DFT results

1. monoclinic zirconium titanium silicide (ZrTi$_{3}$Si$_{4}$) in Pm, monoclinic: DFT-PBE shortest distance from Ti to its first shell of neighbours 2.575 Å, longest distance from Ti to its first shell of neighbours 2.863 Å